First-principles data

PBEsol gives Cs2SrSnTe4 in I-42m (remark: doubtful) a total (electronic + ionic) dielectric constant of 9.5.